Pt2AgCu2 [I4mm] by r²SCAN → formation enthalpy -0.02 eV per atom
V4WC4P [R-3m] by GGA-PBEsol → V/N 10.0 Å³ per atom
AuIrTi4 [P4/mmm] by r²SCAN → V/N 16.2 Å³ per atom
C6H12N2PdS4 [P-1], under biaxial strain of -3% in the (100) plane by TASK → calculated energy gap 2.68 eV